crystal & case & method & remark & binding energy offset of the titanium 2p3/2 photoemission peak from the substrate's own peak [eV] \\
\hline
(001)-oriented anatase TiO$_2$ after surface hydroxylation (4.7 × 10¹⁴ terminal OH groups/cm²) & surface Ti atom (bonded to 6 O; 1.4 Å below the adsorbate-free surface's top heavy atom) beside the adsorbed product of the step O-H* + Ti(OEt)4 → O-Ti(OEt)3* + EtOH, adsorption density 0.78 nm⁻² & HSE06 ΔSCF on r²SCAN+rVV10 geometries & its lab check passed, but had no case like this; the real surface's full reconstruction is left out; the product may have lower forms; less sure for a transition metal in a compound & -0.48 \\